DFT results

MACE-MPA-0 (machine-learned potential) predicts that FeNi3B4 (space group No. 6) (+1.8% shear strain between [010] and [001]) has an energy difference ΔE with respect to the unstrained lattice of 1.154 meV/atom and a shear component of the stress tensor of 2.597 GPa.
MACE-MPA-0 (machine-learned potential) gives Ag4Pd (space group Ccce) a lowest zone-center optical phonon frequency (negative if imaginary) of -55.42 1/cm.